Formula	System	Functional	Remark	Result
α-cristobalite SiO2(101) with 4.9 single silanols per nm²	band of the umbrella of CH3 bonded to Si (3 modes per cell) at the reacting site before the step O-SiMe3* + AlCl3 → O-AlCl2* + SiMe3Cl (earlier: SiMe3(NMe2) binds at O-H and loses NMe2 as HNMe2), 1.6 nm² cell	DFT-PBEsol	not checked against measurements	infrared band strength per cell for out-of-plane polarisation 21 km/mol
O vacancy with 2 N in place of 2 O beside it near the interface of SiO2 on the polar faces of GaN	Ga-face (0001) GaN/a-SiO2 interface 1, 0.7 Å into the SiO2	HISS	one site in one model; involves a charge at which two N have bonded as N2 or its anion; the defect moves or rebonds away from this site; includes a wider rearrangement of the stack; its depth differs with its charge; the same calculation in HSE06 missed its lab check	Fermi level position above the GaN VBM where the stable charge state changes between +3 and +1 1.36 eV
cubic BN	C-C pair (CB–CN), 0 charge state, C_3v configuration	HSE06 at r2SCAN's lattice	-	d(C–C) at the defect 1.498 Å
(CH3)2NNH2 on I-precovered Mo(110) (5.3 I/nm²)	periodic surface cell of 1.12 square nanometres	rev-vdW-DF2	-	nearest-neighbour N_ads–Mo_surf distance 2.35 Å; largest C-N bond length inside the adsorbate 1.46 Å; internal N-N bond length of the adsorbate 1.45 Å
monoclinic HfO2	W-H pair (W_Hf–H_i), spin-polarized, total moment 0 μB at charge state +3 and 1 μB at charge state +2	DD-r2SCAN	the pair isn't bound at some charges; such barriers missed their lab check, and real ones can be far lower	Marcus barrier for conduction-band electron capture by the +3 charge state 1.88 eV
gaseous HfCp2(OH)	name: bis(cyclopentadienyl)(hydroxo)hafnium	G0W0@ωB97X-D3(BJ)//ωB97X-D3(BJ)	not checked against measurements	binding energy of occupied level 1, counted from the highest, with levels of like energy grouped 5.4 eV; binding energy of occupied level 2, counted from the highest, with levels of like energy grouped 8.4 eV; binding energy of occupied level 3, counted from the highest, with levels of like energy grouped 8.9 eV; binding energy of occupied level 4, counted from the highest, with levels of like energy grouped 9.2 eV; binding energy of occupied level 5, counted from the highest, with levels of like energy grouped 9.4 eV; binding energy of occupied level 6, counted from the highest, with levels of like energy grouped 10.8 eV
excess Rh atom in non-crystalline Al2SiO5	total charge +1, EF halfway between the band edges, sample mean over cells with the metal at each cell's lowest-energy site	HSE06 on r2SCAN geometries	not checked against measurements; a learned potential made the glass	solution energy referenced to the isolated Rh atom -2.38 eV
amorphous mixed oxide of indium, gallium and zinc in the atomic proportions 1:2:1	Ga atom (bonded to 5 O; 2.44 Å from the defect) at an O vacancy (charge +2; the missing O was bonded to 1 In and 2 Ga; nearest metals In at 2.4 Å, Ga at 2.4 Å, Zn at 2.7 Å, Zn at 2.8 Å and Zn at 3.0 Å)	DFT-r2SCAN	not checked against measurements; a learned potential made the glass; without the cell's charged background, about 0.2 eV higher per unit of positive charge; with the core hole its sign may differ	initial-state contribution to the Ga 1s binding energy shift from the average over Ga atoms in the defect-free film 0.40 eV; initial-state chemical shift of the Ga 1s XPS binding energy from the same atom's defect-free value 0.30 eV